First-principles data

Task: estimate the r²SCAN+rVV10 result for the ligand transfer F* + BBr3 → Br* + BFBr2, which hands Br to a top Zn atom (originally bonded to 4 F and 1 O) on fluorinated wurtzite ZnO(10-10) with 11.9 F/nm² (simulation cell with a 1.34 nm² cross-section parallel to the surface) (remark: the surface is metastable, as it has a lower form).
Answer: length of the newly formed Br-Zn bond in the product 2.42 Å